First-principles data

Crystal, Space group, Functional, Remark, Heat of formation [eV/atom]
monoclinic CsVBr6, "C2/m, #12", PET-OMat-S (machine-learned potential), -, -1.10
orthorhombic NbV2C, "Cmcm, #63", mBEEF, doubtful: it includes the strain energy of another functional's geometry, -0.39
orthorhombic Co4Ni, "Immm, #71", MS0, doubtful: it includes the strain energy of another functional's geometry, -0.18
orthorhombic Sc3ZrTi2Co6, "Cmmm, #65", optB88-vdW, doubtful: it includes the strain energy of another functional's geometry, -0.44
monoclinic Zr2HfNbSe8, "C2/m, #12", optB88-vdW, doubtful: it includes the strain energy of another functional's geometry, -1.23
monoclinic Li2Ba2ZrSeS4, "C2/m, #12", PET-OMat-S (machine-learned potential), -, -1.71
tetragonal Ta8NiSi3, "P422, #89", DFT (PBEsol), -, -0.55
tetragonal YTa2Ni2, "I4/mmm, #139", RPA@r²SCAN, -, -0.04